Relaxed structures from a DFT study of the gas-phase protolysis AlH(CH3)2 + CH3SH → Al(CH3S)(CH3)2 + H2

They can include metastable forms and fragments. Learned potentials proposed many of the starting structures.

A free molecule (1 Al, 3 C, 9 H and 1 S atoms, singlet), relaxed in ωB97X-D3(BJ):
14
pbc="F F F"
Al -0.012 -0.294 -0.594
C 1.272 1.083 -0.088
H 1.779 0.839 0.86
H 0.769 2.054 0.067
H 2.048 1.233 -0.857
C -0.072 -1.177 -2.326
H -0.176 -0.442 -3.143
H -0.906 -1.892 -2.409
H 0.864 -1.729 -2.52
C -1.071 0.147 2.304
H -1.871 0.042 3.049
H -0.99 1.206 2.026
H -0.126 -0.181 2.757
S -1.508 -0.89 0.873

The reactants' complex (1 Al, 3 C, 11 H and 1 S atoms, singlet), relaxed in ωB97X-D3(BJ):
16
pbc="F F F"
Al -0.643 0.5 -0.38
C 1.048 1.315 -0.979
H 1.617 1.758 -0.142
H 0.849 2.136 -1.691
H 1.716 0.608 -1.501
C -1.84 1.506 0.813
H -1.289 2.036 1.609
H -2.398 2.274 0.248
H -2.596 0.866 1.3
H -1.302 -0.603 -1.352
C 1.189 -2.195 0.049
H 2.12 -1.664 -0.188
H 1.428 -3.167 0.499
H 0.595 -2.313 -0.867
S 0.307 -1.156 1.23
H -0.804 -1.9 1.352
